DFT results

r²SCAN run on 4H-CSi, pair made of Be incorporated on the Si sublattice and Ti incorporated on the Si sublattice, 4H, q = -2, Si site with 4 C at 1.89–1.90 Å and Si site with 4 C at 1.88–1.89 Å finished: QTAIM charge of a single C atom 1.2 Å away from the defect centre = -2.43 e, QTAIM charge of a single C atom 2.0 Å away from the defect centre = -2.74 e, q_Bader(C) averaged over 2 atoms 2.6 Å from the defect center = -2.54 e, q_Bader(Si) averaged over 2 atoms 2.7 Å from the defect center = 2.73 e, q_Bader(C) averaged over 2 atoms 3.0 Å from the defect center = -2.75 e, QTAIM charge of a single C atom 3.4 Å away from the defect centre = -2.55 e
r²SCAN on r²SCAN+rVV10 geometries run on hydroxylated α-Al2O3(0001), with 15.3 bridging OH per nm², C atom (in C9H24N3Zr; bonded to 3 H and C; one of 3 alike) of the adsorbed product of the step O-H* + Zr(NEtMe)4 → O-Zr(NEtMe)3* + HNEtMe, coverage 0.73 per nm² (remark: the product may have lower forms) finished: Bader effective charge of carbon in the ground state = -0.01 e, Bader charge of C with the core hole (hole charge included) = -1.08 e, Bader electrons gained by the adsorbate upon core-hole creation (overestimates the charge transfer) = 0.09, max–min spread in initial-state C 1s chemical shifts among like atoms = 0.25 eV
r²SCAN on r²SCAN+rVV10 geometries run on HfO₂(001) (monoclinic, clean surface), C atom (bonded to 2 O, and to O and Hf of the surface) of intact adsorbed CO2, adsorbed at an areal density of 0.95/nm² (remark: the surface is metastable, as it has a lower form; less sure, as electrons probably drifted into a level that the hole pulls down) finished: Bader charge of C with the core hole (hole charge included) = 0.94 e, Bader electrons gained by the adsorbate upon core-hole creation (overestimates the charge transfer) = 0.96
r²SCAN on r²SCAN+rVV10 geometries run on OH-terminated α-cristobalite SiO₂(101) bearing 4.9 single Si–OH groups per square nanometer, C atom (in C7H9MgO3; bonded to H, 2 C and Mg) of the adsorbed product of the step O-Mg(EtCp)* + O3 → O-Mg(EtCpO3)* (earlier: Mg(EtCp)2 binds at O-H and loses EtCp as EtCpH), adsorbed at an areal density of 0.61/nm² (remark: the product may have lower forms) finished: Bader effective charge of carbon in the ground state = -0.37 e, Bader charge of C with the core hole (hole charge included) = -1.24 e, Bader electrons gained by the adsorbate upon core-hole creation (overestimates the charge transfer) = 0.10